## OsTaSb [No. 216]
PET-MAD-S 1.6+D3(BJ) (machine-learned potential) results
lowest Γ-point phonon frequency excluding acoustic modes (imaginary reported as negative): 176.8 1/cm

## Mg2ScPd [F-43m]
PET-OMat-S (machine-learned potential) results
lowest Γ-point phonon frequency excluding acoustic modes (imaginary reported as negative): 94.03 1/cm

## La5Se4S [No. 139]
DFT-PBEsol results
lowest Γ-point phonon frequency excluding acoustic modes (imaginary reported as negative): 35.74 1/cm

## CuAu3Mg4 [No. 166]
EAM (force field) results
lowest Γ-point phonon frequency excluding acoustic modes (imaginary reported as negative): 53.41 1/cm

## GaSn2CuO4 [No. 12]
DFT-PBEsol results
lowest Γ-point phonon frequency excluding acoustic modes (imaginary reported as negative): 82.66 1/cm

## ZrCu4S4 [No. 121]
DFT-PBEsol results
lowest Γ-point phonon frequency excluding acoustic modes (imaginary reported as negative): 66.34 1/cm

## Rh5Zr4Mg [No. 123]
SevenNet-0 (machine-learned potential) results
remark: doubtful: it relaxed to a cell whose proportions differ from the given one's by over 8%
lowest Γ-point phonon frequency excluding acoustic modes (imaginary reported as negative): 37.76 1/cm

## La4Te3S [No. 166]
DFT-PBEsol results
lowest Γ-point phonon frequency excluding acoustic modes (imaginary reported as negative): 60.40 1/cm

## Co2Fe6N [No. 139]
DFT-PBEsol results
lowest Γ-point phonon frequency excluding acoustic modes (imaginary reported as negative): 86.01 1/cm

## GaCuNiRh [No. 216]
MACE-MPA-0 (machine-learned potential) results
lowest Γ-point phonon frequency excluding acoustic modes (imaginary reported as negative): 163.8 1/cm

## ScCoPdAl [F-43m]
SevenNet-l3i5 (machine-learned potential) results
lowest Γ-point phonon frequency excluding acoustic modes (imaginary reported as negative): 105.9 1/cm

## HfIn2SiO7 [No. 8]
SevenNet-l3i5+D3(BJ) (machine-learned potential) results
lowest Γ-point phonon frequency excluding acoustic modes (imaginary reported as negative): 69.94 1/cm

## Ni4Fe3 [No. 71]
EAM (force field) results
lowest Γ-point phonon frequency excluding acoustic modes (imaginary reported as negative): 117.2 1/cm

## Y2GeCl2 [No. 166]
SevenNet-0+D3(BJ) (machine-learned potential) results
lowest Γ-point phonon frequency excluding acoustic modes (imaginary reported as negative): 83.43 1/cm

## Pb3S2Se [No. 71]
DFT-PBEsol results
lowest Γ-point phonon frequency excluding acoustic modes (imaginary reported as negative): 35.57 1/cm

## Ru6Al5P [Immm]
DFT-PBEsol results
lowest Γ-point phonon frequency excluding acoustic modes (imaginary reported as negative): 120.3 1/cm

## Bi2SnZn [No. 122]
DFT-PBEsol results
lowest Γ-point phonon frequency excluding acoustic modes (imaginary reported as negative): 25.00 1/cm

## CoFe8 [No. 139]
MEAM (force field) results
lowest Γ-point phonon frequency excluding acoustic modes (imaginary reported as negative): 91.49 1/cm

## CuMgCa [No. 189]
SevenNet-l3i5 (machine-learned potential) results
lowest Γ-point phonon frequency excluding acoustic modes (imaginary reported as negative): 84.62 1/cm

## GaRuCrV [No. 216]
PET-OMat-S (machine-learned potential) results
lowest Γ-point phonon frequency excluding acoustic modes (imaginary reported as negative): 189.7 1/cm

## PtRh2Ru [No. 99]
DFT-PBEsol results
lowest Γ-point phonon frequency excluding acoustic modes (imaginary reported as negative): 117.3 1/cm

## Sn2In2Ag3 [No. 12]
DFT-PBEsol results
lowest Γ-point phonon frequency excluding acoustic modes (imaginary reported as negative): 40.61 1/cm

## CaRbBrI2 [No. 11]
MACE-MPA-0 (machine-learned potential) results
lowest Γ-point phonon frequency excluding acoustic modes (imaginary reported as negative): 24.28 1/cm

## SnIrSe [No. 14]
DFT-PBEsol results
lowest Γ-point phonon frequency excluding acoustic modes (imaginary reported as negative): 81.01 1/cm